First-principles data

| formula | space group | case | functional | remark | result |
|---|---|---|---|---|---|
| ordered InAs$_{0.25}$P$_{0.75}$ | P$\bar{4}$3m | Fe in an interstitial position, an ordered alloy | HSE06 hybrid DFT | a lower state may be missing; less sure for a partly filled d or f shell; this method missed its lab check | transition level above valence band (+2/+1) 0.64 eV; transition level below conduction band (+2/+1) 0.50 eV |
| magnesium oxide MgO | Fm$\bar{3}$m | pair made of Sc incorporated on the Mg sublattice and H in an interstitial position, in its lowest form at each charge | r2SCAN meta-GGA | the pair may not be bound; not checked against measurements | transition level above valence band (+2/0) 3.15 eV; pressure coefficient of the transition level's height above the valence band (+2/0) 0 meV/GPa; pressure coefficient of the transition level's depth below the conduction band (+2/0) 61 meV/GPa |
| an extra W atom in hydrogenated amorphous carbon (a-C:H) with 36% H | - | mean over cells' lowest sites | r2SCAN+rVV10 on r2SCAN geometries | not checked against measurements; the glass is a bond-switching model; an electronic state is unsure; inside a band | transition level above valence band (+2/+1) -1.13 eV |
| luzonite Ga3AlAs4 | P-43m | Ba on Al's site, an ordered alloy | HSE06 hybrid DFT | not checked against measurements | transition level above valence band (+1/0) 0.29 eV; transition level below conduction band (+1/0) 1.38 eV; transition level above valence band (0/-1) 0.67 eV; transition level below conduction band (0/-1) 1.00 eV |